Computed values

[DFT (r2SCAN)] La2Pd4AuSn3 (space group P-4m2): colour CIELAB (L*) = 76, colour CIELAB (a*) = -2, colour CIELAB (b*) = 12, colour CIELAB (C*) = 12
[r²SCAN+U] CuNi2Mn3(PO4)6 (space group P1): electrons per atom (filled shells, P 3p) = 1.0, band centre from the valence band top (filled shells, P 3p) = -6.00 eV, electrons per atom (filled shells, O 2p) = 5.0, band centre from the valence band top (filled shells, O 2p) = -3.87 eV
[DFT (r2SCAN)] Ca2Pd2Zn15 (space group R-3m): permittivity at 633 nm (ε1) = -15, permittivity at 633 nm (ε2) = 16
[r²SCAN+U+rVV10 shifted to the HSE06 gap] MgMnBr6 (space group P-31m): refractive index at long wavelengths = 2.41, electronic permittivity = 5.81, refractive index at 589 nm = 1.82, birefringence at long wavelengths = 0.062, birefringence at 589 nm = 0.707, onset of direct absorption at 1 per μm = 1.37 eV